PbPt2Li4Si (space group P-4m2, tetragonal) | r2SCAN | G: 33 GPa | tensile modulus: 88 GPa
Mg7Dy (space group Cmcm, orthorhombic) | PBE | G: 18 GPa | tensile modulus: 47 GPa
AuAlO2 (space group I41/a) | r²SCAN+rVV10 | G: 29 GPa | tensile modulus: 75 GPa
Cr2VSi6 (space group C222, orthorhombic) | r2SCAN | G: 171 GPa | tensile modulus: 401 GPa
Ba3AgZnP3 (space group P21/m) | r²SCAN+rVV10 | G: 29 GPa | tensile modulus: 72 GPa
MgCa2Ge2 (space group P4/mbm, tetragonal) | PBE | G: 33 GPa | tensile modulus: 80 GPa
NiRh2Sn2 (space group P-6m2) | r2SCAN | G: 64 GPa | tensile modulus: 170 GPa
BiK2As (space group P2_12_12_1, orthorhombic) | r²SCAN+rVV10 | G: 9 GPa | tensile modulus: 22 GPa
Sm2BaO4 (space group Pnma, orthorhombic) | r²SCAN+rVV10 | G: 57 GPa | tensile modulus: 146 GPa
BeRu (space group P6_3/mmc, hexagonal) | r2SCAN | G: 109 GPa | tensile modulus: 283 GPa
Ir2CoCr2B4 (space group Cmmm, orthorhombic) | r2SCAN | G: 141 GPa | tensile modulus: 357 GPa
Zr2MnN3 (space group Immm, orthorhombic) | r2SCAN | G: 141 GPa | tensile modulus: 356 GPa